Calculated properties

Q: What does PBEsol ΔSCF on r²SCAN+rVV10 geometries give for a surface Ge atom (bonded to 3 Ge, and to Si of the adsorbate; 0.5 Å below the adsorbate-free surface's top heavy atom; one of 2 alike) beside the adsorbed product of the step Si2Cl6 → SiCl3* + SiCl3* (SiCl3 = trichlorosilyl) on clean Ge(100)-p(2×2) surface with asymmetric dimers (adsorbed at an areal density of 0.78/nm²) (remark: its lab check passed, but had no case like this; a 3p hole stands in for the 3d one; the product may have lower forms)?
A: The core-level Ge 3d5/2 binding energy (from the vacuum level of the adsorbate-free surface, calibrated to one measured line) is 33.87 eV and the core-level Ge 3d5/2 binding-energy shift (relative to the substrate's own line) is 0.05 eV.